Computed values

* silicon, selenium–vacancy pair (Se_Si–V_Si), charge -1, spin 1/2, about Cs symmetry, nucleus: Si with 4 Si at 2.36 to 2.40 Å, 4.12 Å from the atom with the most spin, mean of 2 alike: PBEsol on HSE06 geometries (remark: not a gapped ground state in this method; sensitive to the k-mesh; rough, as it's sensitive to the k-mesh; the isotropic part lacks core polarization) ²⁹Si isotropic hyperfine coupling constant -12.7 MHz, silicon-29 dipolar hyperfine coupling constant (A∥ − A_iso)/2 -2.05 MHz
* 4H-silicon carbide, oxygen–fluorine defect pair (O_C–F_i), 4H polytype, charge 0, spin 1/2, on the quasi-cubic site of C, about Cs symmetry, nucleus: Si with 3 C at 1.84 to 1.85 Å and 1 F at 1.98 Å, with the most spin: HSE06 (remark: the isotropic part lacks core polarization) ²⁹Si isotropic hyperfine coupling constant -79.6 MHz, silicon-29 dipolar hyperfine coupling constant (A∥ − A_iso)/2 -44.3 MHz